Computed values

Q: What does HSE06 on r2SCAN geometries give for an O atom (bonded to 2 Ga and 1 Zn at 1.82 to 1.95 Å) in InGaZnO4 (amorphous, quench rate = 3 K/ps) (defect-free, melt-quenched sample 7) (remark: such values missed their lab check; a learned potential made the glass)?
A: The electric quadrupole coupling constant C_Q of the O-17 nucleus is 4.98 MHz.